When gaseous AlCl2(PH3) (name: dichloro(phosphine)aluminium) is calculated with ωB97M-V//ωB97X-D3(BJ) (remark: not checked against measurements), the IE_v is 7.29 eV, the AIE is 6.18 eV, the vertical electron affinity EA_v is 1.11 eV, the adiabatic EA with the anion optimized to a complex of weakly interacting fragments is 2.13 eV and the vertical electron detachment energy of the weakly bound anionic fragment complex is 3.07 eV.
We ran B2GP-PLYP-D3(BJ)//ωB97X-D3(BJ) on gaseous PdOCl (name: chlorooxopalladium) (remark: not checked against measurements) and found that its IE_v is 10.85 eV, its AIE is 10.83 eV, its vertical electron affinity EA_v is 3.58 eV, its adiabatic electron affinity (AEA) is 3.64 eV and its negative-ion vertical detachment energy is 3.77 eV.
We ran PBE0-D3(BJ)//ωB97X-D3(BJ) on gaseous AlMe3 (name: trimethylaluminium (TMA)) and found that its IE_v is 9.52 eV and its AIE is 8.75 eV.
When gaseous 1,4-C6H4(NH2)2 (name: 1,4-diaminobenzene) is calculated with B2GP-PLYP-D3(BJ)//ωB97X-D3(BJ), the IE_v is 7.13 eV and the AIE is 6.62 eV.
When gaseous InCl2(OSiH3) (name: dichloro(siloxo)indium) is calculated with ωB97M-V//ωB97X-D3(BJ) (remark: not checked against measurements), the IE_v is 11.08 eV, the vertical electron affinity EA_v is 1.00 eV, the adiabatic electron affinity (AEA) is 2.39 eV and the negative-ion vertical detachment energy is 3.53 eV.
We ran CCSD(T)//ωB97X-D3(BJ) on gaseous GeH3 (name: germyl radical) (remark: not checked against measurements) and found that its IE_v is 8.72 eV, its AIE is 7.97 eV, its vertical electron affinity EA_v is 1.03 eV, its adiabatic electron affinity (AEA) is 1.61 eV and its negative-ion vertical detachment energy is 2.15 eV.
When gaseous Ru(OMe) (name: methoxoruthenium) is calculated with PBE0-D3(BJ)//ωB97X-D3(BJ) (remark: not checked against measurements), the IE_v is 7.38 eV and the AIE is 7.23 eV.
We ran r²SCAN-D4//ωB97X-D3(BJ) on gaseous CoBr(CO)3 (name: bromotricarbonylcobalt) (remark: not checked against measurements; a ground state's spin is unsure) and found that its IE_v is 9.05 eV, its AIE is 8.68 eV and its adiabatic electron affinity (AEA) is 2.48 eV.